First-principles data

the gas-phase protolysis PtCl2(CO)2 + CH3SH → Pt(CH3S)Cl(CO)2 + HCl
functional: ωB97X-D3(BJ)
interatomic distance R(Pt-S) of the newly created bond in the first product: 2.30 Å
Pt-S Mayer BO (bond formed, product 1): 0.94
q_Hirshfeld(Pt) in product 1: 0.28 e
interatomic distance R(H-Cl) of the newly created bond in the second product: 1.28 Å
Mayer's bond order for the new hydrogen-chlorine bond in the second-listed product: 0.99